## tetragonal Fe6GaSi (P4/mmm)
r2SCAN meta-GGA results
maximum atomic magnetic moment μ_max: 2.72 μB
saturation magnetization: 1.80 T
absolute value of the spin polarization at E_F: 37 %
min(E_non-FM) − E_FM: 117 meV per magnetic atom

## tetragonal Fe2TeO6 (P4_2/mnm)
r2SCAN+U results
maximum atomic magnetic moment μ_max: 4.02 μB
saturation magnetization: 0.00 T
min(E_non-FM) − E_FM: -84.7 meV per magnetic atom
measured: ordered moment 4.2 μB (tetragonal, for Fe, neutron diffraction)